r²SCAN-L run on Ba3Rh2F12 [Pn-3m], element: F finished: mean ¹⁹F isotropic shielding = 552 ppm, site-to-site variation in ¹⁹F isotropic magnetic shielding = 0 ppm